First-principles data

HSE06//r2SCAN+rVV10 predicts that OH-covered am-Al2O3 in a rearranged geometry, with 5.4 × 10¹⁴ OH/cm² replaced by Cl (1.11 nm^2 surface supercell) (remark: a rebuilt layer, which a real surface needn't reach; one patch of a glass that a learned potential made) has a HOMO level of the slab's upper half relative to vacuum of -8.68 eV and a local LUMO energy in the slab's upper half (vacuum level as zero) of -3.34 eV.

r2SCAN+rVV10 predicts that Pd_S point defect in suspended monolayer 1T-SnS2 (remark: the same atoms are lower as another defect; such values missed their lab check) has a charge-state transition level (2+/+) referenced to the VBM of -0.08 eV, a charge-state transition level (2+/+) under the CBM of 2.04 eV and a (+2/+1) transition level referenced to vacuum of -7.20 eV.

PBEsol on r2SCAN geometries gives an extra Sc atom in amorphous Al2O3 (charge +1, Fermi level at mid-gap, mean over cells' lowest sites) (remark: not checked against measurements; a learned potential made the glass; the glass settled further in some cells; charge or spin leaves the guest in some cells) an incorporation energy with respect to bulk Sc of -1.56 eV and a solution energy relative to a free Sc atom of -6.09 eV.

dielectric-dependent range-separated hybrid r2SCAN predicts that the W_Se defect in freestanding single-layer 2H-WSe2 at −2% biaxial strain (remark: the same atoms are lower as another defect; such values missed their lab check) has a charge-state transition level (+/0) referenced to the VBM of 1.07 eV, a donor ionization energy (+/0) of 1.60 eV, a (+1/0) transition level referenced to vacuum of -4.63 eV, an acceptor ionization energy (0/-) of 2.06 eV, a charge-state transition level (0/-) under the CBM of 0.60 eV and a (0/-1) transition level referenced to vacuum of -3.64 eV.

HSE06 on r2SCAN geometries predicts that an O atom (bonded to 4 In; 3.38 Å from the defect) at interstitial H (charge -1; as H on metal; nearest metals In at 1.8 Å, Ga at 1.8 Å, In at 3.1 Å, Ga at 3.1 Å and In at 3.4 Å) in amorphous oxide with a metal composition of In:Ga:Zn = 3:1:1 (remark: such values missed their lab check; a learned potential made the glass; usually not the lowest form at this charge) has a C_Q (e²qQ/h) of ¹⁷O of -2.61 MHz.

r2SCAN+rVV10 predicts that a 6-atom Rh cluster on Cu(100) (unreacted with the surface) (remark: this method missed its lab check; the program warned about an electronic state) has an energy of the heaped or upright form less the flat-lying form of 1.22 eV.

scalar-relativistic r2SCAN gives a neutral Br atom interacting with a neutral Cd atom in vacuum (lowest-energy electronic state found) a highest occupied molecular orbital energy at a separation of 0.3 Å of -2.10 eV, a highest occupied molecular orbital energy at a separation of 0.35 Å of -2.33 eV, a highest occupied molecular orbital energy at a separation of 0.4 Å of -1.11 eV, a highest occupied molecular orbital energy at a separation of 0.45 Å of -2.95 eV, a highest occupied molecular orbital energy at a separation of 0.5 Å of -3.10 eV and a highest occupied molecular orbital energy at a separation of 0.6 Å of -2.98 eV.

PBE0-D3(BJ)//ωB97X-D3(BJ) predicts that the gas-phase dissociation IrBr(CO)2 → Ir(CO)2 + Br (remark: not checked against measurements; includes a large, rough spin-orbit shift) has a BDE(0 K) of 3.49 eV.

DFT-HSE06 gives Pd_{Si} in β-N4Si3 (space group P6_3/m) (total magnetic moment 1 μB for q = +1 and 2 μB for q = 0) (remark: the spin is unsure) a charge-state transition level (+/0) referenced to the VBM of 0.37 eV and a donor ionization energy (+/0) of 5.40 eV.

optB88-vdW//rev-vdW-DF2 predicts that Ta(CH3C(CH2)(CH3)N)(N(CH3)2)3 adsorbed on N-terminated ε-TaN(10-11) (remark: the same calculation in rev-vdW-DF2 missed its lab check) has a ΔE_form (ref. Ta(s), CH4(g), NH3(g), H2(g)) of 3.26 eV.

r2SCAN + T-matrix and Boltzmann transport gives C_{i} in cubic AsB (q = +1, 1 unpaired spin, without phonon-carrier scattering) (remark: this method missed its lab check on dopants that give free carriers; leaves out scattering by the defect's spin or reorientation) a defect concentration for a 10% reduction in lattice thermal conductivity at 300 K of 6.1e+17 cm^-3 and a defect concentration for a 50% reduction in lattice thermal conductivity at 300 K of 6.4e+18 cm^-3.

r2SCAN+rVV10 predicts that the reaction Si-Si + HF → Si-F + H-Si of one molecule with one Si-Si bond in SiOₓ glass (x = 1.5, simulated as Si44O66) (single reaction site chosen for low ETS, 2.42 Å bond, first shell of attacked Si: 2 O and 2 Si, of leaving Si: 2 O and 2 Si, θ at the leaving atom = 101°, 105° and 125° relative to the bond) (remark: not checked against measurements; the glass is a bond-switching model) has an energy of the molecular precursor state relative to the gas-phase molecule plus the empty glass of -0.43 eV.

DFT-HSE06 predicts that As_{O} in monoclinic Ga2O3 (O site with 3 Ga ligands, mean bond length 1.91 Å, net spin moment 1 μB when the charge is 0 and 0 μB when it is -1) (remark: one charge is never the lowest (negative U); such values missed their lab check) has a reorganisation energy λ for q = 0, starting at the q = -1 equilibrium geometry of 1.03 eV, a Huang–Rhys factor in charge state 0, starting from the geometry of charge state -1 of 35, an effective phonon frequency ħΩ for charge state 0 in the 0/-1 configuration coordinate diagram of 23 meV, a reorganisation energy λ for q = -1, starting at the q = 0 equilibrium geometry of 1.09 eV, a Huang–Rhys factor in charge state -1, starting from the geometry of charge state 0 of 35 and an effective phonon frequency ħΩ for charge state -1 in the 0/-1 configuration coordinate diagram of 25 meV.

PBE0-D3(BJ)//ωB97X-D3(BJ) predicts that the gas-phase dissociative electron attachment e⁻ + InMe2(OtBu) → InMe2⁻ + OtBu (remark: not checked against measurements) has a 0 K thermochemical threshold energy of 2.13 eV.

TASK on r2SCAN geometries predicts that Ge (Fd-3m) doped with 1.85 at.% substitutional In (8.1×10²⁰ cm⁻³) (periodic charge-neutral doping, pristine r2SCAN lattice constants, SOC not included, using the L-valley conduction band edge) (remark: not checked against measurements) has a valence-band shift ΔEv relative to the undoped crystal, aligned at the host cores of 0.190 eV, a spectral weight PKm(k) of the valence band edge state of 90 %, an In contribution to the valence band maximum of 5.2 %, an EC(doped) − EC(undoped) with the host cores aligned of 0.072 eV, a Bloch character retained by the conduction band edge of 95 % and an atom-projected weight of In at the conduction band edge EC of 0.6 %.

r2SCAN + T-matrix and Boltzmann transport gives B_{i} in AlN (defect charge +3, concentration 1e20 cm⁻³, carrier-phonon scattering not included) (remark: this method missed its lab check on dopants that give free carriers; the defect's scattering is probably a little low) an average phonon-defect scattering rate at 2 THz due to force-constant changes only of 0.65 ns⁻¹, an average phonon-defect scattering rate at 3 THz due to force-constant changes only of 4.3 ns⁻¹, an average phonon-defect scattering rate at 4 THz due to force-constant changes only of 21 ns⁻¹, an average phonon-defect scattering rate at 6 THz due to force-constant changes only of 200 ns⁻¹, an average phonon-defect scattering rate at 8 THz due to force-constant changes only of 190 ns⁻¹ and an average phonon-defect scattering rate at 12 THz due to force-constant changes only of 190 ns⁻¹.

TASK predicts that a Si vacancy near the SiO2/Si(110) interface (2.9 Å from interface 1 into the Si, bonded to 4 Si atoms) (remark: one site in one model; a nearby site is lower; a lower state of another sort isn't counted; the same calculation in HSE06 missed its lab check) has a (-1/-2) charge transition level above the Si VBM of 0.90 eV.

ωB97M-V//r2SCAN+rVV10 gives the reaction In* + 3 F* + 2 H2(g) → In vacancy + InH2F(g) + 2 HF(g) at a top In atom (originally bonded to 6 F) on InF3(01-12) (1.17 nm² cell) (remark: r2SCAN+rVV10 missed its lab check on which materials etch) an overall reaction energy, normalised to the number of atoms removed of 5.24 eV.

RPBE//rev-vdW-DF2 gives eta2-CuAl (space group C2/m) an enthalpy of formation at 298 K (harmonic approximation) of -0.210 eV per atom.

DFT-HSE06 gives O vacancy with 2 added F atoms near the amorphous Al2O3/amorphous InGaZn4O7 interface (0.1 Å into the a-Al2O3 from interface 1) (remark: one site in one model; shallow levels aren't counted) a stable charge state across the a-InGaZn4O7 band gap of 0.00 e.

HSE06 on r2SCAN+rVV10 geometries predicts that TiO2 (α-PbO2 prototype, 16 f.u.) with 1 Mg-for-Ti and 2 Ta-for-Ti substitutions (most stable of the configurations tested, unstressed) (remark: the same calculation in r2SCAN+rVV10 missed its lab check; the rutile cell can't hold a distortion that may lower it; these methods wrongly put other TiO2 phases below rutile; the α-PbO2-type cell's phonons weren't tested) has an energy with the rutile phase taken as zero of -7.6 meV per formula unit.

HSE06 on r2SCAN geometries gives a Zn atom (bonded to 4 O; 3.80 Å from the defect) at an O vacancy holding one H (charge +1; as H on metal; the missing O was bonded to 1 In and 3 Zn; nearest metals Zn at 1.9 Å, Zn at 1.9 Å, Zn at 1.9 Å, In at 2.4 Å and Zn at 3.4 Å) in amorphous oxide with a metal composition of In:Ga:Zn = 1:1:4 (remark: such values missed their lab check; a learned potential made the glass) a QCC C_Q for Zn-67 of -13.8 MHz.

scalar-relativistic PBE0 predicts that a neutral N atom interacting with a neutral In atom in vacuum (head-on approach along the lowest potential curve found, at the stated c.m. energy) (remark: not checked against measurements) has a r_min(E = 1000 eV) of 0.4441 Å and a r_min(E = 3000 eV) of 0.2852 Å.

r2SCAN-D4//ωB97X-D3(BJ) gives the gas-phase dissociative ionization e⁻ + MoCl5(NHMe2) → MoCl4(NHMe2) + Cl⁺ + 2 e⁻ (remark: not checked against measurements) a 0 K thermochemical threshold energy of 15.08 eV.

PBEsol + Landauer transport gives the (101) twin boundary in MnP-type NiSi (remark: the same calculation in r2SCAN missed its lab check on pure metals' clean boundaries; a lower structure may exist) a resistance-area product of 1.58 fΩ m², a mean electron reflection probability of 49.9 % and a Landauer G/A of 0.3168 ×10¹⁵ S/m².

PBE0-D3(BJ)//ωB97X-D3(BJ) gives the gas-phase dissociative electron attachment e⁻ + Hf(NH2)3(NMe2) → Hf(NH2)3 + NMe2⁻ (remark: not checked against measurements) a 0 K thermochemical threshold energy of 3.47 eV.

harmonic transition-state theory on rev-vdW-DF2 predicts that chlorine transfer from adsorbed SiCl2 to the Si-terminated TiSi(210) surface (b < c < a setting) to form adsorbed SiCl (remark: this method missed its lab check on barriers) has a 200 °C forward rate constant, log10(k/s⁻¹) of 11.4, a 300 °C forward rate constant, log10(k/s⁻¹) of 11.7, a 400 °C forward rate constant, log10(k/s⁻¹) of 11.8, a base-10 logarithm of the per-site reverse rate constant in s⁻¹ at 300 °C and unit coverages of 11.4 and a log10 of the reaction probability per gas-surface collision at 300 °C of 0.0.

r2SCAN-D4//ωB97X-D3(BJ) gives the process e⁻ + Sb(SiH3)3 → Sb(SiH3)2 + SiH3⁻ (dissociative attachment, gas phase) (remark: not checked against measurements) a 0 K thermochemical threshold energy of 1.10 eV.

DFT-r2SCAN predicts that an O atom (bonded to 3 In and 1 Ga at 1.94 to 2.29 Å) in amorphous oxide with a metal composition of In:Ga:Zn = 3:1:2 (pristine, quenched model 6) (remark: such values missed their lab check; a learned potential made the glass) has a C_Q (e²qQ/h) of ¹⁷O of 2.22 MHz and a ηQ of 0.76.

r2SCAN+rVV10 predicts that atomic S adsorbed on α-cristobalite SiO2(101) with 4.9 single silanols per nm² (surface coverage 0.61 /nm²) (remark: at best metastable, as a reacted form is lower in r2SCAN+rVV10; a bond of the surface opens) has a shortest S-Si bond length between adsorbate and surface of 2.11 Å and a shortest S-O bond length between adsorbate and surface of 1.67 Å.

r2SCAN-D4//ωB97X-D3(BJ) gives gaseous ZrOCl⁻ (singlet, anion of: chlorooxozirconium) a singlet–triplet electronic energy gap (ET − ES) of 0.11 eV.

r2SCAN+rVV10 predicts that an inhibitor layer of acetylacetone (enol) (bound by Hacac + OH* → C5H7O2* + H2O) on amorphous TiO2 with 4.1 OH per nm² (1.46 nm² cell, 0.7 molecules per nm²) (remark: one patch of a glass that a learned potential made; sensitive to the site) has a van der Waals footprint of the molecules as a fraction of the surface area of 0.23, a maximum opening diameter of 8.4 Å and an average height of each molecule's highest atom above the surface of 2.9 Å.